First-principles data

r²SCAN run on GdRu3B2 in P6/mmm finished: absorption length at 30.4 nm (TDDFT) = 18.3 nm, absorption length at 58.4 nm (TDDFT) = 6.5 nm, TDDFT reflectance at 30.4 nm = 1.32 %, TDDFT reflectance at 58.4 nm = 15.6 %